Computed values

Formula  System  Functional  Remark  Result
Si2H6 adsorbed on Mo(321) with an Br precoverage of 6.3 nm⁻²  surface cell area 1.11 nm²  rev-vdW-DF2  an adsorbed state may be short-lived; it may split as it lands  d(Si_ads–Mo_surf), shortest 2.50 angstrom; d(H_ads–Mo_surf), shortest 1.81 angstrom; longest Si–H bond in the adsorbed species 1.75 angstrom; d(Si–Si) in the adsorbate 2.44 angstrom
SiIN(CH3)2 on the Si-terminated (110) surface of Mo5Si3  -  rev-vdW-DF2  -  d(Si_ads–Mo_surf), shortest 2.50 angstrom; C–N bond length in the adsorbate 1.46 angstrom; N–Si bond length in the adsorbate 1.76 angstrom; Si–I bond length in the adsorbate 2.55 angstrom